Simulation summary

formula & space group & system & functional & result \\
\hline
1T-TiTe2 & P-3m1 & - & r2SCAN+D4, harmonic & lowest Γ-point optical phonon frequency (r2SCAN, negative if imaginary) 102 1/cm; highest Γ-point phonon frequency without LO-TO splitting (r2SCAN) 266 1/cm; minimum r2SCAN phonon frequency at cell-doubling zone-boundary points (negative if imaginary) 24 1/cm; frequency of the most unstable phonon mode in r2SCAN with van der Waals corrections (negative, or 0 if none is unstable) 0 1/cm; highest lattice vibrational frequency from the r2SCAN meta-GGA 279 1/cm; mean phonon wavenumber at the r²SCAN level 131 1/cm \\
BeWN$_{2}$ (beryllium tungsten nitride) & P6$_{3}$mc, no. 186 & element: Be & r2SCAN, harmonic & lowest Γ-point optical phonon frequency (r2SCAN, negative if imaginary) 81 1/cm; highest Γ-point phonon frequency without LO-TO splitting (r2SCAN) 1135 1/cm; minimum r2SCAN phonon frequency at cell-doubling zone-boundary points (negative if imaginary) 56 1/cm; r2SCAN most negative phonon frequency (0 if no imaginary modes) 0 1/cm; highest lattice vibrational frequency from the r2SCAN meta-GGA 1138 1/cm; mean phonon wavenumber at the r²SCAN level 501 1/cm \\
NaHgAs (sodium mercury arsenide) & Pbcm, no. 57 & element: Na & r2SCAN+rVV10, harmonic & lowest Γ-point optical phonon frequency (r2SCAN, negative if imaginary) 16 1/cm; highest Γ-point phonon frequency without LO-TO splitting (r2SCAN) 232 1/cm; minimum r2SCAN phonon frequency at cell-doubling zone-boundary points (negative if imaginary) 13 1/cm; r2SCAN most negative phonon frequency (0 if no imaginary modes) 0 1/cm; highest lattice vibrational frequency from the r2SCAN meta-GGA 238 1/cm; mean phonon wavenumber at the r²SCAN level 110 1/cm \\
LuAgMgS3 & P3m1 & - & r2SCAN, harmonic & lowest Γ-point optical phonon frequency (r2SCAN, negative if imaginary) 12 1/cm; highest Γ-point phonon frequency without LO-TO splitting (r2SCAN) 351 1/cm; minimum r2SCAN phonon frequency at cell-doubling zone-boundary points (negative if imaginary) 7 1/cm; r2SCAN most negative phonon frequency (0 if no imaginary modes) 0 1/cm; highest lattice vibrational frequency from the r2SCAN meta-GGA 359 1/cm; mean phonon wavenumber at the r²SCAN level 178 1/cm \\
LiAuTe & F-43m & element: Te & r2SCAN+rVV10, harmonic & lowest Γ-point optical phonon frequency (r2SCAN, negative if imaginary) 92 1/cm; highest Γ-point phonon frequency without LO-TO splitting (r2SCAN) 235 1/cm; minimum r2SCAN phonon frequency at cell-doubling zone-boundary points (negative if imaginary) 28 1/cm; r2SCAN most negative phonon frequency (0 if no imaginary modes) 0 1/cm; highest lattice vibrational frequency from the r2SCAN meta-GGA 290 1/cm; mean phonon wavenumber at the r²SCAN level 139 1/cm \\
(NO$_{2}$)H$_{4}$F$_{5}$ & I$\bar{4}$, no. 82 & - & r2SCAN+rVV10, harmonic & lowest Γ-point optical phonon frequency (r2SCAN, negative if imaginary) 70 1/cm; highest Γ-point phonon frequency without LO-TO splitting (r2SCAN) 3429 1/cm; minimum r2SCAN phonon frequency at cell-doubling zone-boundary points (negative if imaginary) 37 1/cm; highest lattice vibrational frequency from the r2SCAN meta-GGA 3455 1/cm; mean phonon wavenumber at the r²SCAN level 777 1/cm; upper edge divided by lower edge of the lowest-frequency gap in the r2SCAN phonon spectrum (set to 1 without a gap) 1.05 \\
NaAuS & Cmcm & element: Na & r2SCAN+rVV10, harmonic & lowest Γ-point optical phonon frequency (r2SCAN, negative if imaginary) 42 1/cm; highest Γ-point phonon frequency without LO-TO splitting (r2SCAN) 347 1/cm; minimum r2SCAN phonon frequency at cell-doubling zone-boundary points (negative if imaginary) 24 1/cm; r2SCAN most negative phonon frequency (0 if no imaginary modes) 0 1/cm; highest lattice vibrational frequency from the r2SCAN meta-GGA 358 1/cm; mean phonon wavenumber at the r²SCAN level 154 1/cm \\
Li4Hf16Pd17Sn17 & I-4 & element: Sn & r2SCAN, harmonic & lowest Γ-point optical phonon frequency (r2SCAN, negative if imaginary) 59 1/cm; highest Γ-point phonon frequency without LO-TO splitting (r2SCAN) 460 1/cm; minimum r2SCAN phonon frequency at cell-doubling zone-boundary points (negative if imaginary) 31 1/cm; r2SCAN most negative phonon frequency (0 if no imaginary modes) 0 1/cm; highest lattice vibrational frequency from the r2SCAN meta-GGA 462 1/cm; mean phonon wavenumber at the r²SCAN level 154 1/cm \\